RS-DDH run on TiSi₂C₃ (P3m1, trigonal), biaxial ε∥ = +1%, (10-10) plane finished: theoretical E_gap = 1.6 eV
r2SCAN-L run on Hg₃Al₃Sb₃SO₂ (Cm, monoclinic) finished: electron band mass = 0.25 mₑ